First-principles data

diamond-cubic germanium in Fd-3m, S–Si defect pair (S_Ge–Si_Ge), at the measured lattice, charge +1, spin 1/2, about Cs symmetry, nucleus: Ge with 3 Ge at 2.42 Å, with the most spin by HSE06 (remark: the isotropic part lacks core polarization) => germanium-73 hyperfine tensor eigenvalue closest to zero -144 MHz, ⁷³Ge principal hyperfine coupling constant of intermediate magnitude -144 MHz, ⁷³Ge principal hyperfine coupling constant (largest in magnitude) -214 MHz
alpha-aluminum oxide in R-3c, Ge–N defect pair (Ge_Al–N_O), charge -1, spin 1/2, about C1 symmetry, nucleus: Ge with 1 N at 1.79 Å and 4 O at 1.98 to 2.21 Å, part of the defect and with the most spin by HSE06 (remark: this charge is never the stable one; the isotropic part lacks core polarization) => germanium-73 hyperfine tensor eigenvalue closest to zero -1285 MHz, ⁷³Ge principal hyperfine coupling constant of intermediate magnitude -1286 MHz, ⁷³Ge principal hyperfine coupling constant (largest in magnitude) -1321 MHz
hexagonal germania, Al–F defect pair (Al_Ge–F_O), charge +1, spin 1/2, about C1 symmetry, nucleus: Ge with 4 O at 1.72 to 1.84 Å, 1.84 Å from the atom with the most spin by HSE06 (remark: HSE06, which gave the structure, may spread the hole too far; the isotropic part lacks core polarization) => germanium-73 hyperfine tensor eigenvalue closest to zero 11.1 MHz, ⁷³Ge principal hyperfine coupling constant of intermediate magnitude 11.5 MHz, ⁷³Ge principal hyperfine coupling constant (largest in magnitude) 12.4 MHz
zincblende SiGe, Y incorporated on the Si sublattice (Y_Si), an ordered alloy, charge 0, spin 1/2, about Cs symmetry, nucleus: Ge with 3 Si at 2.37 to 2.39 Å and 1 Y at 2.82 Å, part of the defect and with the most spin by HSE06 (remark: sensitive to the k-mesh; rough, as it's sensitive to the k-mesh; the isotropic part lacks core polarization) => germanium-73 hyperfine tensor eigenvalue closest to zero -98.5 MHz, ⁷³Ge principal hyperfine coupling constant of intermediate magnitude -98.5 MHz, ⁷³Ge principal hyperfine coupling constant (largest in magnitude) -158 MHz